DFT results

lithium niobium oxide LiNbO2 (No. 194), Re substitutional on Nb (Re_Nb), substitution level 1/8 by LDA → net μ_spin per cell 0.000 μ_B, maximum atom-resolved spin moment 0.000 μ_B
indium gallium aluminum antimonide In2GaAl3Sb6 (No. 115), neutral native Al interstitial (Al_i), 24-atom supercell by r2SCAN+D3(BJ)-ATM (remark: doubtful) → net μ_spin per cell 0.197 μ_B, maximum atom-resolved spin moment 0.043 μ_B
barium titanium oxide BaTiO3 (No. 20), Mo substitutional on Ti (Mo_Ti) (site 1 of 2), substitution level 1/6 by r²SCAN → net μ_spin per cell 2 μ_B
hafnium titanium oxide Hf3TiO8 (No. 6), Nb substitutional on Hf (Nb_Hf) (site 3 of 3), substitution level 1/12 by GGA-PBEsol → net μ_spin per cell 1 μ_B, maximum atom-resolved spin moment 0.298 μ_B
yttrium copper tungsten oxide YCuW2O8 (No. 13), Ti substitutional on Y (Ti_Y), substitution level 1/4 by r2SCAN+D3(BJ)-ATM → net μ_spin per cell 1 μ_B, maximum atom-resolved spin moment 0.690 μ_B
post-perovskite MgGeO3 (Cmcm), Co substituting for Ge, 1 in 6 by SOGGA11 → net μ_spin per cell 1 μ_B, maximum atom-resolved spin moment 0.671 μ_B
La2Zr2O7 pyrochlore, Zn substitutional on Zr (Zn_Zr), substitution level 1/8 by r2SCAN+D3(BJ)-ATM → net μ_spin per cell 2 μ_B, maximum atom-resolved spin moment 0.271 μ_B
Cs-Li-Bi compound Cs2LiBi (No. 63), neutral vacancy on the Bi sublattice (V_Bi), 32-atom supercell by LDA (remark: doubtful) → net μ_spin per cell 0.000 μ_B, maximum atom-resolved spin moment 0.000 μ_B
Li2MnSiO4 (Pmn21), Fe substituting for Mn, 1 in 4 by r2SCAN+rVV10 → net μ_spin per cell 19 μ_B, maximum atom-resolved spin moment 4.219 μ_B
KBa2O6I (No. 148), neutral K-on-Ba antisite (K_Ba), 30-atom supercell by BEEF-vdW → net μ_spin per cell 1 μ_B, maximum atom-resolved spin moment 0.118 μ_B
cesium lithium cadmium oxide CsLiCdO2 (No. 12), neutral H at an interstitial site (H_i), 30-atom supercell by vdW-DF-cx (remark: doubtful) → net μ_spin per cell 0.087 μ_B, maximum atom-resolved spin moment 0.013 μ_B
BSeS (P-1), Sb substituting for Se, 1 in 12 by LDA → net μ_spin per cell 1 μ_B, maximum atom-resolved spin moment 0.225 μ_B